Calculated properties

RPBE//rev-vdW-DF2 gives the elementary step MoCl5(ads) + SiCl3(ads) → MoCl4(ads) + SiCl4(ads) on Mo/Si-terminated tetragonal MoSi2(110) an E_act vs. separately adsorbed reactants of 0.73 eV.
PBEsol (partly with r2SCAN force constants) + T-matrix and Boltzmann transport gives interstitial P in β-Ga2O3 in C2/m (charge +5, no free-carrier scattering, 1e20 defects/cm³) (remark: the same calculation in r2SCAN missed its lab check on dopants that give free carriers; the defect's scattering is probably a little low; rough, as a distortion around the defect is nearly unstable) a ⟨τ_ph-def⁻¹⟩ at 1.5 THz of 110 ns⁻¹, a ⟨τ_ph-def⁻¹⟩ at 2 THz of 190 ns⁻¹, a ⟨τ_ph-def⁻¹⟩ at 3 THz of 340 ns⁻¹, a ⟨τ_ph-def⁻¹⟩ at 4 THz of 250 ns⁻¹ and a ⟨τ_ph-def⁻¹⟩ at 6 THz of 270 ns⁻¹.
r2SCAN meta-GGA predicts that Fe interstitial migration in argutite (GeO2) (path: the lowest for long-range travel along one line, charge +2) (remark: a change of spin could lower the barrier; the supercell may bias an open shell's anisotropy; not checked against measurements) has a ∂E_m/∂ε_biax in the (001) plane, tensile strain positive of -92 meV/% and a change in migration barrier per unit tensile strain, uniaxial stress along [100] of -24 meV/%.
HSE06 hybrid DFT gives Sn on Hf's site next to W on Hf's site in monoclinic HfO2 in P21/c (charge -1, spin 1/2, about C1 symmetry, nucleus: Hf with 7 O at 2.05 to 2.24 Å, 3.4 Å from the atom with the most spin) (remark: hardly checked against measurements for such a metal; this charge is never the stable one; may be spin-contaminated; the isotropic part lacks core polarization) a ¹⁷⁷Hf principal hyperfine coupling constant (smallest in magnitude) of 14.9 MHz, a hafnium-177 hyperfine interaction tensor eigenvalue with the middle absolute value of 15.8 MHz and a ¹⁷⁷Hf principal hyperfine coupling constant (largest in magnitude) of 16.8 MHz.
LC-ωPBE-D3(BJ)/SMD//B3LYP-D4 predicts that the aqueous peroxyacetic-acid/HF oxidation of the Si-Ge bond in SiH3-GeH3 (a SiGe cluster model) (1 mol dm⁻³ preassociated etchant, 3 further water molecules treated explicitly, oxidation in one elementary step) (remark: this method missed its lab check) has a Gibbs free energy of the reactant complex relative to the separated reactants at 25 °C of 24.2 kJ/mol, a G_TS − G_reactants (separated reactants) for forming Si-O and Ge-O, breaking Si-Ge and O-O and transferring 2 H, at 25 °C of 136.7 kJ/mol and a Gibbs free energy of the product complex relative to the separated reactants at 25 °C of -409.7 kJ/mol.
r2SCAN+rVV10 predicts that the reaction Si-C + CH3OH → Si-OCH3 + H-C of one molecule with one Si-C bond in amorphous SiOCN with 11% H (modelled as Si40O40N18C10H14) (at one 1.91 Å bond picked for a low transition state, with the attacked Si bonded to 1 O and 3 C, and the leaving C to 4 Si at angles of 106°, 107° and 122° to the bond, at the transition state) (remark: the glass is a bond-switching model) has an attacked-Si Bader charge of 2.90 e, a Bader charge of the leaving carbon of -2.53 e, a Bader effective charge of the O atom originating from the molecule of -1.30 e and a net Bader charge on the transferring H of 0.39 e.
HSE06 hybrid DFT predicts that a vacancy on the Si sublattice near the nitrided SiO2/4H-SiC interface on the polar faces (5.8 Å into the 4H-SiC from interface 1, the Si face, (0001), of 4H-SiC against nitrided SiO2, at a site bonded to 4 C) (remark: one site in one model; this method missed its lab check) has a thermodynamic charge-state transition energy (-1/-2) measured from the valence band top of 4H-SiC of 2.30 eV, an E_C − ε(-1/-2) of 4H-SiC of 0.83 eV, an ε(-1/-2) − E_VBM, a-SiO2 of 4.79 eV and an E_c − E(-1/-2), amorphous SiO2 of 2.68 eV.
r2SCAN on HSE06 geometries predicts that Zr-site Os (Os_{Zr}) in monoclinic ZrO2 in P21/c, #14 (charge +2, spin 1, about C1 symmetry, nucleus: O with 1 Os at 1.98 Å and 2 Zr at 2.13 Å, 1.98 Å from the atom with the most spin) (remark: in a test radical the isotropic part was over 25% off the all-electron value) has an isotropic ¹⁷O hyperfine constant A_iso of -6.24 MHz and a uniaxial hyperfine constant b of the oxygen-17 nucleus (A∥ = a + 2b) of -3.58 MHz.
r2SCAN+rVV10 predicts that the band of the antisymmetric Si-C stretch of CH3 bonded to Si (mixed with the rock of CH3 bonded to Si; 2 modes per cell) at the reacting site after the step SiMe3(NMe2) → SiMe3* + NMe2* on adsorbate-free Rh(111) (lateral cell size 1.0 nm²) (remark: such values missed their lab check in r2SCAN+rVV10; the product may have lower forms) has a harmonic freq. (intensity-weighted avg.) of 656 1/cm and a harmonic wavenumber with deuterium substituted for hydrogen of 513 1/cm.
ωB97X-D3(BJ) predicts that the product complex of the gas-phase ligand exchange Sc(MeCp)3 + Al(CH3)3 → Sc(MeCp)2(CH3) + Al(MeCp)(CH3)2 (S = 0) has a MBO of the extra Sc–H bond between the two reactants of 0.12 and a total Hirshfeld charge of the reactant 1 fragment of 0.05 e.
r2SCAN meta-GGA predicts that a Ga atom (bonded to 4 O; 3.79 Å from the defect) at an O vacancy (charge 0; the missing O was bonded to 2 Ga and 1 Zn; nearest metals Ga at 1.6 Å, Zn at 1.7 Å, Ga at 2.8 Å, Zn at 3.0 Å and Ga at 3.2 Å) in amorphous Ga-Zn mixed oxide with a molar Ga-to-Zn ratio of 1:1 (remark: such values missed their lab check; a learned potential made the glass; the sign means little, as η is near 1) has a quadrupole interaction constant C_Q of the ⁷¹Ga nucleus of 13.7 MHz and an asymmetry parameter of the nuclear quadrupole interaction of 0.98.
RPBE//r2SCAN+rVV10 gives the reaction O-H* + Si(OMe)4 → O-Si(OMe)3* + MeOH (first ligand exchange) on α-cristobalite SiO2(101) with a single-silanol density of 4.9 nm⁻² (periodic cell with a 1.63 nm² cross section) (remark: not checked against measurements) an energy change on reactant adsorption (adsorbed minus separated) of 0.02 eV, a ΔE from infinitely separated reactants to infinitely separated products of -0.21 eV, a reaction energy at the best site found, after byproduct desorption and relative to the separated reactants of -0.20 eV, a reaction energy ΔE from non-interacting reactants to adsorbed products, desorption not included of 0.07 eV and an energy cost of releasing the product molecule from the surface into the gas phase of -0.28 eV.
r2SCAN+rVV10 predicts that the reaction Br* + H* → HBr(g) (recombinative desorption) at facing atoms of two dimer rows (Si-Br and Si-H) on otherwise H-covered Si(001)-2×1 (2.36 nm² cell) (remark: not checked against measurements) has a reaction energy to the separated products of 3.28 eV.
HSE06 hybrid DFT gives an O vacancy with added Se near the interface of amorphous SiO2 on amorphous InGaZnO4 (0.8 Å into the amorphous InGaZnO4 from interface 1) (remark: one site in one model) a net magnetic moment (spin only) in charge state +4 of 0.00 Bohr magnetons, a nearest-neighbor distance of the Se atom, to O, charge state +4 of 1.755 Å and an IAO-based partial atomic charge on Se at total charge +4 of 0.96 e.
r2SCAN meta-GGA predicts that an O atom (bonded to 2 Ga and 1 Zn; to 2 Ga and 2 Zn without the defect; 3.10 Å from the defect) at interstitial H (charge -1; as a hydroxyl; nearest metals Ga at 2.5 Å, Zn at 2.6 Å, Zn at 2.7 Å, Zn at 2.8 Å and Ga at 2.8 Å) in amorphous Ga-Zn mixed oxide with a molar Ga-to-Zn ratio of 1:2 (remark: such values missed their lab check; a learned potential made the glass; metals trap two of the electrons, and in HSE06 such forms are almost never as stable as charge +1; the sign means little, as η is near 1) has a ¹⁷O QCC (C_Q) of -3.37 MHz and an asymmetry parameter of the nuclear quadrupole interaction of 0.96.
rev-vdW-DF2 predicts that bilayer MoSSe along the AbA BcB → AbA CaC sliding path (bottom layer S-Mo-Se, top layer Se-Mo-S, read upward) (layers pressed together at 1 GPa, registry given from bottom to top, anions as capital letters) (remark: the same calculation in r2SCAN+rVV10 missed its lab check; sensitive to the choice of valence shells) has a shear DW width (FK model) of 3.34 nm.
DFT (PBEsol) predicts that the band of the bend of IrH bonded to 9 Ir (the higher in wavenumber of 2 such; one mode per cell) at the reacting site after the step H2O → OH* + H* (H2O dissociates at a bond to H) on adsorbate-free Ir(111) (lateral cell size 1.0 nm²) (remark: not checked against measurements; the product may have lower forms) has an infrared intensity I_⊥ (per cell, field perpendicular to the surface plane) of 3.6 km/mol.
HSE06 hybrid DFT gives Mg on Al's site next to Zn on Al's site in alpha-Al2O3 in R-3c (in its lowest form at each charge) (remark: its two charges lie on unlike sites or axes; not checked against measurements) an ε(0/−) − E_v of 0.93 eV, a dε(0/-1)/dP, referenced to the VBM of 0 meV/GPa and a pressure dependence of the (0/-1) level depth below E_C, d(E_C − E_T)/dP of 51 meV/GPa.
r2SCAN meta-GGA predicts that interstitial Ir in amorphous ZnSnO3 (q = +3 e, Fermi level in mid-gap, arithmetic mean over the global-minimum sites of the cells) (remark: not checked against measurements; a learned potential made the glass) has a solution energy referenced to bulk Ir of 0.60 eV and a solution energy with a gas-phase Ir atom as reference of -6.50 eV.
r2SCAN meta-GGA gives substitutional zirconium on an palladium site in a-Pd80Si20 (averaged over the different sites) (remark: not checked against measurements; a learned potential made the glass; some hops differ from the host atom's; sites were chosen for an easy hop of the host's atom) a vacancy binding energy, E_b, with a neighbouring Pd vacancy (positive if attractive) of 0.08 eV.
DD-r2SCAN predicts that Si-site C adjacent to N-site C (C_{Si}–C_{N}) in beta-Si3N4 (ground-state configuration in each charge state) (remark: not checked against measurements) has a ΔV_rel (q = -3, E_F = E_V) of 4.9 Å³, a relaxation volume ΔV_rel of the -3 charge state, Fermi energy at the conduction band edge of -1.9 Å³, a gradient of formation energy against tensile biaxial strain, (001) plane, charge -3, p-type limit (E_F at VBM) of -75 meV/%, a lowest slope of formation energy vs. tensile strain among defect orientations, uniaxial stress along [100], charge -3, Fermi level at the valence band maximum of -106 meV/% and an upper limit over orientations of the formation energy vs. tensile strain slope, uniaxial stress along [100], charge -3, Fermi energy at the valence band edge of 74 meV/%.
LC-ωPBE-D3(BJ)/SMD//B3LYP-D4 predicts that the aqueous cleavage of the Al-As bond of AlCl2(H2O)-AsH2 (a cluster model of AlAs) by HBr (3 further explicit waters, etchant at 1 mol/L, its parts already together, direct path with no adduct) (remark: this method missed its lab check; includes the metal's uptake of water; the metal may hold too few waters) has a Gibbs free energy of the reactant complex relative to the separated reactants at 25 °C of 4.3 kJ/mol, a ΔG(TS1) vs. separated reactants (H transfer, 25 °C) of 15.3 kJ/mol, a free energy ΔG of the uncleaved intermediate (no group other than water added to the metal) measured from the separate reactants at 25 °C of -85.5 kJ/mol, a relative free energy of the second TS (reference: separated reactants), Al–Br bond forming as the Al–As bond breaks, 25 °C of -37.5 kJ/mol and a Gibbs free energy of the product complex relative to the separated reactants at 25 °C of -76.2 kJ/mol.
RPBE + harmonic transition-state theory on rescaled rev-vdW-DF2 geometries and vibrations predicts that N out-diffusion at the stepped Ru(10-15) surface (N coverage 4.9 atoms/nm² (5 per cell), most weakly bound atom moving from its most stable subsurface site (depth ≤ 2.15 Å) to its most stable surface site, the rest staying adsorbed) (remark: not checked against measurements; a lower route may have been missed) has a log10 k (k in s⁻¹) at 200 °C of 9.0, a log10 k (k in s⁻¹) at 300 °C of 9.7 and a log10 k (k in s⁻¹) at 400 °C of 10.2.
r2SCAN meta-GGA predicts that interstitial oxygen in amorphous indium gallium oxide (In:Ga = 1:1) (where, in charge state 0, a peroxide bond joins an O lying 2.00 Å from Ga and 2.16 Å from In to an O lying 2.22, 2.34 and 2.53 Å from three In atoms) (remark: a learned potential made the glass; not checked against measurements, and a related check on crystals missed; a single hole may be bound too weakly; one site in one model; includes a lasting rearrangement of the glass) has an E_c − ε(0/−) of 0.60 eV, an E_c − ε(−/2−) of 1.42 eV, an ε(0/−) − E_v of 1.14 eV and an ε(−/2−) − E_v of 0.32 eV.
binary-encounter-Bethe (BEB) theory on Hartree-Fock orbitals with an ωB97M-V threshold gives gaseous Fe(CO)4(N2) (name: tetracarbonyl(dinitrogen)iron) (remark: not checked against measurements; its ionization threshold is unsure) a total ionisation cross section σ_ion for 50 eV electrons of 12.9 Å², a total ionisation cross section σ_ion for 70 eV electrons of 14.9 Å², a total ionisation cross section σ_ion for 100 eV electrons of 15.7 Å², a total ionisation cross section σ_ion for 200 eV electrons of 14.0 Å², a total ionisation cross section σ_ion for 500 eV electrons of 9.11 Å² and a total ionisation cross section σ_ion for 1000 eV electrons of 5.76 Å².
HSE06 ΔSCF on r2SCAN geometries predicts that a Zn atom (with a share of the trapped electrons; neighbours O at 1.96, 2.04 and 2.17 Å; nearest metal Zn at 2.48 Å; 4.04 Å from the defect) at interstitial H (charge -1; as a hydroxyl; nearest metals Zn at 2.5 Å, Zn at 2.6 Å, Zn at 2.6 Å, In at 2.7 Å and In at 2.7 Å) in amorphous In-Zn mixed oxide with a molar In-to-Zn ratio of 1:2 (remark: not checked against measurements; a learned potential made the glass; it may ionize in a larger cell; metals trap two of the electrons, and in HSE06 such forms are almost never as stable as charge +1; includes a lasting rearrangement of the glass; without the cell's charged background, about 0.2 eV higher per unit of positive charge) has a Zn 2p XPS binding energy shift vs. the mean over Zn atoms in the defect-free film of -0.20 eV.
DD-PBE0 on HSE06 geometries gives S on Si's site in zinc-blende SiGe in F-43m (an ordered alloy, charge +1, spin 1/2, about Td symmetry, nucleus: Ge with 4 Si at 2.40 Å, 7.75 Å from the atom with the most spin, mean of 12 alike) (remark: the isotropic part lacks core polarization) an a_iso(⁷³Ge) of -2.33 MHz and a ⁷³Ge anisotropic hf coupling A_aniso (A∥ = A_iso + 2A_aniso) of -0.10 MHz.
BEEF-vdW on rescaled rev-vdW-DF2 geometries gives out-diffusion of fluorine at the (100) face of copper (1.7 F per nm², outward diffusion, most stable site at 2.15–4.3 Å depth to most stable site on the surface) (remark: not checked against measurements; a lower route may have been missed; the saddle leads to a state with a displaced host atom) an E_a (overall, without ZPE) of 0.03 eV.
RPBE//rev-vdW-DF2 predicts that the reaction AlH(CH3)2* → AlH(CH3)* + CH3* on Al/Ni-terminated NiAl(110) precovered with 2.4 dmap per nm² (1.64 nm² cell, dmap: 1-dimethylamino-2-propoxide) (remark: this method puts whole depositions too far uphill; the layer rearranges into a higher form than its reference, and a lower one may exist; an adsorbed state may be short-lived; the layer rearranges into a lower form than its reference; the layer has a lower arrangement that the search missed) has a Δ_rE for separately adsorbed species of -0.34 eV.
rev-vdW-DF2 predicts that an ordered monolayer of the carboxylic acid C11H5F17O2 (R-COOH → RCOO* + H*, R = 1H,1H,2H,2H-perfluorodecyl, H* on a surface anion) on bare hexagonal La2O3(0001) (2.99 molecules per nm², 2 per cell) (remark: this kind of calculation missed its lab check; such changes were mostly too negative; includes a rearrangement of the surface) has a work function shift ΔΦ on coating (vacuum-level step, excluding band bending) of -0.04 eV.
r2SCAN+rVV10 predicts that the (10-10) surface of AlN, capped with one OH per top-layer Al and one H per top-layer N, after uptake of 8.6 HCl per nm² (lateral cell area of 0.93 nm²) (remark: a rebuilt layer, which a real surface needn't reach; the starting surface has a lower form) has a mean Bader charge of surface Al bonded to 1 added Cl, after modification of 2.51 e and a mean d(Al–N) of intact back bonds, post-modification, surface Al with 1 added Cl of 1.873 Å.
HSE06-D3(BJ)//r2SCAN+rVV10 predicts that the reaction O-SnMe3* + H2O → O-SnMe2(OH)* + CH4 (co-reactant's ligand exchange; following O-H* + SnMe4 → O-SnMe3* + CH4; the grafted Sn is bonded to one O of the surface) on hydroxylated wurtzite ZnO(0001), with 5.6 bridging OH per nm² (1.08 nm² cell) (remark: not checked against measurements; the polar slab has an unscreened field) has an energy of adsorption before reaction, with negative values for bound states of -1.25 eV, a reaction energy after desorption of the gaseous product, relative to the separated reactants of -1.13 eV, an E(separated products, best site found) − E(separated reactants) of -1.19 eV, a product-complex energy relative to the separated reactants (products adsorbed, not yet desorbed) of -1.29 eV and an E_des (product) of 0.16 eV.